First-principles data

Crystal & System & Functional & Remark & Result \\
\hline
single Nb-for-Ti substitution 2.8 Å deep in the Si/Ti-terminated C54-TiSi2(131) slab & axes chosen so that a < b < c & RPBE on rescaled rev-vdW-DF2 geometries & the same calculation in rev-vdW-DF2 missed its lab check on pure metals & formation energy of substitutional Nb on the Ti site (referenced to the elemental solids) -0.07 eV; energy change on moving the impurity to this site from an equivalent site 4.6 Å below the surface -0.01 eV \\
Nb in place of one Mo atom 0.1 Å below the Mo/Si-terminated tetragonal MoSi2(110) surface & - & RPBE on rescaled rev-vdW-DF2 geometries & the same calculation in rev-vdW-DF2 missed its lab check on pure metals & formation energy of substitutional Nb on the Mo site (referenced to the elemental solids) -0.11 eV; energy change on moving the impurity to this site from an equivalent site 4.6 Å below the surface -0.31 eV \\